Formula  System  Functional  Remark  Transition-state interatomic distance of the Cu–O bond broken in the reaction, smaller of two values [angstrom]  TS bond length of the longer of the two Cu–O bonds that are cleaved [angstrom]  Lower bound on the TS imaginary frequency [cm⁻¹]
bare W(110) facet  reaction Cu(acac)2 → Cu(acac)* + acac* (dissociative adsorption), periodic surface cell, 1.13 nm²  r²SCAN+rVV10  crowded by its periodic images; the saddle covers only a later part of the step  2.01  3.07  186